Calculations on Al₈CaMn₄ (I4/mmm, tetragonal) with DFT-r2SCAN (remark: not the ground state; doubtful) yield an electronic DOS in a window of about ±0.4 eV centered on the Fermi energy of 0.658 states/eV per atom.
With DFT-r2SCAN, we obtain for FeNbRu₂ (P4/mmm, tetragonal) a lowest optical phonon frequency at Γ (imaginary shown as negative) of 136.9 cm-1.
With DFT (LDA), we obtain for In substituting for Sn (site 5 of 5) in Sn5Ge11 (Pm) (1 in 10) (remark: doubtful: it includes the strain energy of another functional's geometry) an energy of substitution of 0.13 eV.
With DFT-HSE06, we obtain for a (110)-oriented AlKO₆Ti₂ surface (C2/c, monoclinic) (13.5 Å slab) an E_surf of 0.58 J m-2.
With DFT-r2SCAN, we obtain for a (112̄0)-oriented BaGaNiPd surface (R3m, rhombohedral) (4.3 Å slab) a WF of 3.36 eV.
Calculations on a (001)-oriented Mo₆Nb₂Ti surface (P1̄, triclinic) (15.1 Å slab) with DFT-PBEsol yield an E_surf of 3.14 J m-2.
Calculations on a neutral Lu vacancy (3-fold site) in Lu5Rh3 (P63/mcm) (32-atom cell, Rh-rich) with DFT-HSE06 (remark: doubtful: it includes the strain energy of another functional's geometry) yield a formation enthalpy of 1.10 eV.
Calculations on a (101̄0)-oriented Al₃CuGe₂Mg₃ surface (P6̄2m, hexagonal) (5.8 Å slab) with AM05 (remark: doubtful: it includes the strain energy of another functional's geometry) yield an E_surf of 1.06 J m-2.
With DFT-r2SCAN, we obtain for the (100) surface of YRhPO (P4/nmm) (3.9 Å film) (remark: doubtful) an electronic DOS in a window of about ±0.2 eV centered on the Fermi energy of 0.837 states/eV per atom.
Calculations on the (010) surface of FeIr5 (Cm) (5.4 Å film) with DFT-HSE06 yield an electronic DOS in a window of about ±0.2 eV centered on the Fermi energy of 0.581 states/eV per atom, a DOS spin polarization near E_F of -10.88 % and a highest spin moment of any atom of 3.656 μB.
With DFT-HSE06, we obtain for PtPdCu2 (Fm-3m) a calculated bandgap energy of 0.00 eV.
With DFT-HSE06, we obtain for silicon incorporated on the arsenic sublattice (Si_As) (next to 3 Au and 6 Ca) in AsAuCa (P31m, trigonal) (site fraction 1/9) (remark: doubtful: it includes the strain energy of another functional's geometry) an energy of substitution of 1.23 eV.
With DFT-r2SCAN, we obtain for BaBeAsH (P3m1) a VRH shear modulus G of 43.02 GPa, a VRH Young's modulus of 103.1 GPa, an elastic constant C11 of 118.4 GPa, an elastic constant C12 of 25.19 GPa, an elastic constant C13 of 31.12 GPa and an elastic constant C33 of 102.3 GPa.
With optB88-vdW, we obtain for W substituting for Al in zinc-blende AlP (F-43m) (1 in 27) (remark: doubtful: it includes the strain energy of another functional's geometry) an energy of substitution of 3.98 eV.
Calculations on IrPdCuGa (F-43m) with DFT-r2SCAN yield an electronic DOS in a window of about ±0.4 eV centered on the Fermi energy of 0.398 states/eV per atom.
Calculations on a neutral Co-on-Ir antisite in Ir4Co (C2/m) (30-atom cell) with DFT-PBEsol (remark: doubtful: it relaxed to a cell whose proportions differ from the given one's by over 8%) yield an electronic DOS in a window of about ±0.4 eV centered on the Fermi energy of 1.166 states/eV per atom, a DOS spin polarization near E_F of -2.07 %, a total spin magnetic moment of the cell of 8.886 μB and a highest spin moment of any atom of 1.183 μB.
With optB88-vdW, we obtain for a neutral Te vacancy (next to 3 Bi) in Ge2Bi2STe4 (R3m) (36-atom cell, from the pure elements) (remark: doubtful: it includes the strain energy of another functional's geometry) a formation enthalpy of 1.14 eV.
Calculations on the neutral lanthanum vacancy (V_La) in IrLa₆O₁₂ (R3̄, rhombohedral) (supercell size: 38 atoms) with r2SCAN+D3(BJ) yield a total spin magnetic moment of the cell of 3 μB and a highest spin moment of any atom of 0.818 μB.
Calculations on Y2RhSn (P21/m) with r2SCAN+D3(BJ) yield an enthalpy of formation of -0.88 eV per atom.
Calculations on CdGa2HfO6 (P-3m1) with DFT (LDA) yield an electron effective mass m* of 0.29 mₑ.
With DFT-PBEsol, we obtain for AuCu₂Ni₈ (C2/m, monoclinic) a calculated bandgap energy of 0.00 eV.
With OFR2, we obtain for arsenic incorporated on the cadmium sublattice (As_Cd) in rock salt CdS (Fm3̄m, cubic) (site fraction 1/27) (remark: doubtful: it includes the strain energy of another functional's geometry) an energy of substitution of 1.42 eV.
With DFT-HSE06, we obtain for lead incorporated on the antimony sublattice (Pb_Sb) in CaP₂Pt₇Sb₂ (I4/mmm, tetragonal) (site fraction 1/4) an electronic DOS in a window of about ±0.4 eV centered on the Fermi energy of 0.296 states/eV per atom.
With r2SCAN+SOC, we obtain for the (110) surface of TiNbCN (I41md) (9.2 Å film) an electronic DOS in a window of about ±0.2 eV centered on the Fermi energy of 0.289 states/eV per atom.